Computed values

Cd6SeS3Te2 (space group C2), +1.2% shear strain between [100] and [010] by PBEsol => theoretical smallest direct gap 0.471 eV
Pt4Ti4Ge3Si (space group Amm2, No. 38) by HSE06 => theoretical smallest direct gap 1.667 eV
In2ZnS2Se2 (space group P1, No. 1) by HSE06 => theoretical smallest direct gap 2.186 eV
HfZnCu2S4 (space group I-42m, No. 121), +0.8% biaxial strain in the (001) plane by HSE12s+SOC => theoretical smallest direct gap 2.510 eV